Calculations on the (0001) surface plane of Sb$_8$Te$_3$ (space group R$\bar{3}$m) with r2SCAN+rVV10 yield a specific surface energy of 0.21 J/m^2.

Calculations on the (11$\bar{2}$0) surface plane of TiSm$_3$Sb$_5$ (space group P6$_3$/mcm) with r²SCAN yield an electron work function of 3.66 eV.

With r²SCAN, we obtain for cubic GaSb a lattice contribution to the thermal conductivity at 300 K, maximized over direction (Boltzmann equation, r2SCAN functional) of 37.98 W/m·K.

Calculations on LiBeSb (space group P63mc) with r2SCAN with the gap of HSE06, with independent particles yield a largest principal refractive index at 1550 nm of 3.48.

Calculations on BaGe$_2$O$_5$ (space group Cmce) with r2SCANh yield a static k value of 13.0.

With r²SCAN, we obtain for AlFe$_2$VB$_4$ (space group Pmmm) a shear modulus of 179 GPa and an elastic modulus (E) of 431 GPa.

With r²SCAN, we obtain for Zn$_2$AuBaGe (space group I4mm) an intraband plasma energy at the r2SCAN level of 4.88 eV, a r2SCAN resistivity of a square wire of width 8 nm at 300 K of 32.9 uOhm cm, a phonon-limited resistivity at 77 K from the Ziman formula (r2SCAN) of 4.93 uOhm cm, a τ$_{Drude}$(300 K) of 8.8 fs, a r2SCAN relative temperature coefficient of the electron-phonon resistivity, d(ln ρ)/dT, at 300 K of 0.344 % per K and a ρ$_{max}$/ρ$_{min}$ over crystal directions in r2SCAN of 1.32.

With r2SCAN+rVV10, we obtain for As$_4$O$_5$Cl$_2$ (space group P2$_1$/c) a cell volume per atom of 19.5 Å³/atom.

Calculations on Zn$_2$Cd$_3$TeSe$_4$ (space group Imm2) with r2SCAN+rVV10 yield a shear modulus of 19 GPa and an elastic modulus (E) of 51 GPa.

With harmonic phonons in HSE06 (with PBEsol+U's Born charges), we obtain for FeCsO$_2$ (space group Fd$\bar{3}$m) a highest Γ-point phonon frequency without LO-TO splitting (HSE06) of 853 cm⁻¹, a largest imaginary phonon frequency (HSE06, given as negative, 0 if none) of -116 cm⁻¹, a lowest HSE06 optical phonon frequency at Γ (negative if imaginary) of -116 cm⁻¹, a minimum phonon frequency over cell-doubling q-points from HSE06 (negative values denote imaginary frequencies) of -116 cm⁻¹ and a maximum phonon frequency (HSE06) of 855 cm⁻¹.

With HSE06 with spin-orbit coupling where it matters, at 300 K, we obtain for Zn3BeTe4 (space group I-42m) a HSE06 density-of-states hole mass m$_{dh}$ of 0.57 mₑ.

With r²SCAN, we obtain for bilayer Ruddlesden-Popper Mo$_2$Sr$_3$O$_7$ an average C$_{abs}$/V of a small sphere in water (λ = 700–1350 nm) of 15.9 μm² per μm³ and an average C$_{abs}$/V of a small sphere in water (λ = 400–700 nm) of 20.1 μm² per μm³.

Calculations on the (22$\bar{1}$) surface plane of VSiO$_3$ (space group C2/c) with r2SCAN+U yield an ionization energy of 4.37 eV.

Calculations on the (100) surface plane of TaLaN$_3$ (space group C2/m) with r²SCAN (remark: may be polar) yield a specific surface energy of 0.86 J/m^2.

With r²SCAN, we obtain for Cu$_5$Ca (space group P6/mmm) a D$_{calc}$ of 6.72 g/cm^3, a decomposition energy ΔE$_d$ (compound minus competing phases) of -30 meV per atom, a cohesive energy per atom of 3.71 eV per atom and a total density of states (TDOS) at E$_F$ of 0.38 per eV per atom.

With r²SCAN, we obtain for arsenopyrite-type RuSbTe a lattice contribution to the thermal conductivity at 300 K, maximized over direction (Boltzmann equation, r2SCAN functional) of 18.38 W/m·K.